Calculated properties

formula, space group, theory, E(lowest non-altermagnetic order) − E(lowest altermagnetic order) [meV per magnetic atom]
NiFeO2(OH)2, Cc, r2SCAN+U, -14.9